Calculated properties

Compound & Space group & Functional & Result \\
\hline
15R-MnBaO3 & R-3m & r2SCAN+U & electron density-of-states effective mass 8.3 m₀; effective density of states in the conduction band at 300 K 6e+20 per cm³; energy separation to the next conduction band of the same spin 0.00 eV; effective mass of holes 4.7 m₀; valence band DOS mass 3.4 m₀; effective valence band density of states (300 K) 1.6e+20 per cm³ \\
Na3OBr & Pm-3m & DFT-r2SCAN & electron density-of-states effective mass 0.33 m₀; effective density of states in the conduction band at 300 K 4.8e+18 per cm³; energy difference between the first and second conduction bands 2.71 eV; effective mass of holes 5.6 m₀; valence band DOS mass 9.4 m₀; effective valence band density of states (300 K) 7.2e+20 per cm³ \\
CaThSi2O7 & C2 & DFT-r2SCAN & electron density-of-states effective mass 0.64 m₀; effective density of states in the conduction band at 300 K 1.3e+19 per cm³; energy difference between the first and second conduction bands 0.75 eV; effective mass of holes 4.4 m₀; valence band DOS mass 5.4 m₀; effective valence band density of states (300 K) 3.1e+20 per cm³ \\
RbF·H2O & Pnma & DFT-r2SCAN & electron density-of-states effective mass 0.51 m₀; effective density of states in the conduction band at 300 K 9.1e+18 per cm³; energy difference between the first and second conduction bands 2.00 eV; effective mass of holes 18 m₀; valence band DOS mass 18 m₀; effective valence band density of states (300 K) 1.9e+21 per cm³ \\
TaCrMn2O6 & R3 & r2SCAN+U & electron density-of-states effective mass 6.3 m₀; effective density of states in the conduction band at 300 K 4e+20 per cm³; energy separation to the next conduction band of the same spin 0.00 eV; effective mass of holes 8.1 m₀; valence band DOS mass 11 m₀; effective valence band density of states (300 K) 8.9e+20 per cm³ \\
Cs2SiBr6 & Fm-3m & r2SCAN+rVV10 & electron density-of-states effective mass 0.45 m₀; effective density of states in the conduction band at 300 K 7.6e+18 per cm³; energy difference between the first and second conduction bands 3.65 eV; effective mass of holes 1.8 m₀; valence band DOS mass 6.4 m₀; effective valence band density of states (300 K) 4.1e+20 per cm³ \\
W2ZrBa2N6 & R-3m & DFT-r2SCAN & electron density-of-states effective mass 0.99 m₀; effective density of states in the conduction band at 300 K 2.5e+19 per cm³; energy difference between the first and second conduction bands 1.55 eV; effective mass of holes 1.2 m₀; valence band DOS mass 1.4 m₀; effective valence band density of states (300 K) 4.1e+19 per cm³ \\
PdN2F3 & C2/m & r2SCAN+rVV10 & electron density-of-states effective mass 5.7 m₀; effective density of states in the conduction band at 300 K 3.4e+20 per cm³; energy separation to the next conduction band of the same spin 0.30 eV; effective mass of holes 0.82 m₀; valence band DOS mass 6.4 m₀; effective valence band density of states (300 K) 4e+20 per cm³ \\
PrK3Sb2O6 & P-3m1 & DFT-r2SCAN & electron density-of-states effective mass 1.3 m₀; effective density of states in the conduction band at 300 K 3.7e+19 per cm³; energy difference between the first and second conduction bands 0.97 eV; effective mass of holes 1.5 m₀; valence band DOS mass 1.5 m₀; effective valence band density of states (300 K) 4.4e+19 per cm³ \\
NaV3O14S2 & R32 & DFT-r2SCAN & electron density-of-states effective mass 6.2 m₀; effective density of states in the conduction band at 300 K 3.9e+20 per cm³; energy difference between the first and second conduction bands 0.07 eV; effective mass of holes 4.2 m₀; valence band DOS mass 13 m₀; effective valence band density of states (300 K) 1.2e+21 per cm³ \\
ordered Cs0.4Na0.6H & C2/m & DFT-r2SCAN & electron density-of-states effective mass 0.92 m₀; effective density of states in the conduction band at 300 K 2.2e+19 per cm³; energy difference between the first and second conduction bands 0.40 eV; effective mass of holes 4.1 m₀; valence band DOS mass 5.5 m₀; effective valence band density of states (300 K) 3.2e+20 per cm³ \\
stibivanite-2M (VSb2O5) & - & r2SCAN+U & electron density-of-states effective mass 3.6 m₀; effective density of states in the conduction band at 300 K 1.7e+20 per cm³; energy separation to the next conduction band of the same spin 0.00 eV; effective mass of holes 11 m₀; valence band DOS mass 11 m₀; effective valence band density of states (300 K) 9.7e+20 per cm³ \\
alpha-VNaO3 & - & DFT-r2SCAN & electron density-of-states effective mass 22 m₀; effective density of states in the conduction band at 300 K 2.5e+21 per cm³; energy difference between the first and second conduction bands 0.00 eV; effective mass of holes 5.8 m₀; valence band DOS mass 9.0 m₀; effective valence band density of states (300 K) 6.7e+20 per cm³ \\
InBa4Te5 & I4 & r2SCAN+rVV10 & electron density-of-states effective mass 3.7 m₀; effective density of states in the conduction band at 300 K 1.8e+20 per cm³; energy separation to the next conduction band of the same spin 1.17 eV; effective mass of holes 2.8 m₀; valence band DOS mass 3.8 m₀; effective valence band density of states (300 K) 1.9e+20 per cm³ \\
WCaSr2N4 & Pmn21 & DFT-r2SCAN & electron density-of-states effective mass 2.1 m₀; effective density of states in the conduction band at 300 K 7.6e+19 per cm³; energy difference between the first and second conduction bands 0.16 eV; effective mass of holes 1.8 m₀; valence band DOS mass 1.9 m₀; effective valence band density of states (300 K) 6.4e+19 per cm³ \\
Cr2Mg3O8 & C2221 & r2SCAN+U & electron density-of-states effective mass 11 m₀; effective density of states in the conduction band at 300 K 8.7e+20 per cm³; energy separation to the next conduction band of the same spin 0.00 eV; spin splitting between the conduction band edges 1.18 eV; effective mass of holes 15 m₀; valence band DOS mass 14 m₀ \\
C12H16CaN12O16Rb2 & C2/m & r2SCAN+rVV10 & electron density-of-states effective mass 4.7 m₀; effective density of states in the conduction band at 300 K 2.6e+20 per cm³; energy difference between the first and second conduction bands 0.02 eV; effective mass of holes 23 m₀; valence band DOS mass 18 m₀; effective valence band density of states (300 K) 1.9e+21 per cm³ \\
MoF6 & Pnma & r2SCAN+rVV10 & electron density-of-states effective mass 14 m₀; effective density of states in the conduction band at 300 K 1.4e+21 per cm³; energy difference between the first and second conduction bands 0.00 eV; effective mass of holes 13 m₀; valence band DOS mass 13 m₀; effective valence band density of states (300 K) 1.2e+21 per cm³ \\
SrYAlS4 & P21/m & DFT-r2SCAN & electron density-of-states effective mass 0.58 m₀; effective density of states in the conduction band at 300 K 1.1e+19 per cm³; energy difference between the first and second conduction bands 1.05 eV; effective mass of holes 0.91 m₀; valence band DOS mass 1.6 m₀; effective valence band density of states (300 K) 5.2e+19 per cm³ \\
triclinic Cr2Rb2O7 & - & DFT-r2SCAN & electron density-of-states effective mass 17 m₀; effective density of states in the conduction band at 300 K 1.7e+21 per cm³; energy difference between the first and second conduction bands 0.00 eV; valence band DOS mass 21 m₀; effective valence band density of states (300 K) 2.3e+21 per cm³; ΔE(VB1–VB2) 0.04 eV \\
K3PdHS2O6Cl2 & Cmc21 & DFT-r2SCAN & electron density-of-states effective mass 1.7 m₀; effective density of states in the conduction band at 300 K 5.4e+19 per cm³; energy difference between the first and second conduction bands 0.21 eV; effective mass of holes 17 m₀; valence band DOS mass 12 m₀; effective valence band density of states (300 K) 1.1e+21 per cm³ \\
C10H10Na2O8S2 & P21/c & r2SCAN+rVV10 & electron density-of-states effective mass 9.7 m₀; effective density of states in the conduction band at 300 K 7.6e+20 per cm³; energy difference between the first and second conduction bands 0.00 eV; effective mass of holes 4.8 m₀; valence band DOS mass 11 m₀; effective valence band density of states (300 K) 9.1e+20 per cm³ \\
CsRbTl2Te2 & P-3m1 & r2SCAN+rVV10 & electron density-of-states effective mass 1.5 m₀; effective density of states in the conduction band at 300 K 4.7e+19 per cm³; energy difference between the first and second conduction bands 0.53 eV; effective mass of holes 0.70 m₀; valence band DOS mass 1.7 m₀; effective valence band density of states (300 K) 5.3e+19 per cm³ \\
PdGeRuO6 & P42nm & DFT-r2SCAN & electron density-of-states effective mass 3.0 m₀; effective density of states in the conduction band at 300 K 1.3e+20 per cm³; energy separation to the next conduction band of the same spin 0.02 eV; effective mass of holes 2.3 m₀; valence band DOS mass 3.5 m₀; effective valence band density of states (300 K) 1.7e+20 per cm³ \\